First-principles data

At the r2SCAN level, tetragonal Ti2CuAl in P4/mmm, no. 123 (biaxial ε∥ = +1%, (001) plane) shows a volume of 15.2 Å³ per atom.
At the PBEsol level, cubic K2NaSbCl6 in Fm-3m, no. 225 shows a volume of 29.5 Å³ per atom.